Simulation summary

At the HSE level, ZrP (P63/mmc) shows a calculated energy gap of 0.00 eV.